{"compound": "trigonal iron difluoride", "space_group": "P-31m, trigonal", "method": "r2SCAN+U", "density [g/cm³]": 4.30, "energy above competing phases [meV/atom]": 52, "experiment": "FeF2 (rutile, P42/mnm): density 4.28 g/cm³"}
{"compound": "tetragonal MnAl2Te4", "space_group": "I-42m, tetragonal", "method": "r2SCAN+rVV10", "net magnetic moment [μB per atom]": 0.0}
{"compound": "CoPdAs", "space_group": "P4/nmm", "method": "r2SCAN", "volume [Å³ per atom]": 14}
{"compound": "cubic cobaltous sulfide", "space_group": "F-43m, cubic", "method": "HSE06", "net magnetic moment [μB per atom]": 0.0}
{"compound": "monoclinic KAgCrF6", "space_group": "P2/m, monoclinic", "method": "r2SCAN+U", "calculated least direct gap [eV]": 0.07}
{"compound": "Sm3InC", "space_group": "Pm-3m", "method": "r2SCAN", "remark": "4f levels left out", "calculated band gap [eV]": 0.0}
{"compound": "monoclinic LaBS3", "space_group": "P2_1, monoclinic", "method": "r2SCANh", "net magnetic moment [μB per atom]": 0.0}
{"compound": "cubic Ba2BeUO6", "space_group": "Fm-3m, cubic", "method": "r2SCAN+U", "volume [Å³ per atom]": 14}